MgO (Fm-3m), Ti on Mg's site next to a vacancy of O, charge +1, spin 1/2, about C2v symmetry, nucleus: Mg with 5 O at 2.06 to 2.14 Å, 3.0 Å from the atom with the most spin, mean of 2 alike by r²SCAN on HSE06 geometries -> ²⁵Mg quadrupolar coupling constant C_Q 1.47 MHz, ∫(ρ↑ − ρ↓) dV over the atom's Voronoi cell -0.005 electrons
polar orthorhombic (Pca21) Hf0.5Zr0.5O2 with Ce on 12.5% of the cation sites, clamped to the polar phase's (001) plane at 0% biaxial strain, in its own lowest orientation, one quasi-random Hf14Zr14Ce4O64 cell by r²SCAN+rVV10 (remark: not checked against measurements) -> energy difference from the polar Pca2_1 film, E − E_film(Pca2_1) 0.0 meV per formula unit